triclinic ordered AgCd₀.₅Zn₁.₅Al₀.₅Ga₀.₅S₄ [P1] / r2SCAN meta-GGA / D_calc 4.301 g/cc / average distance from each atom to its closest neighbor 2.329 Å / lattice parameter a 6.418 Å / b-axis lattice constant 6.677 Å / lattice constant c 7.905 Å / average distance from Ga to its 4 nearest neighbors 2.280 Å
cubic RbLi₂As [Fm3̄m] / HSE06 hybrid DFT / electron band mass 0.17 m_e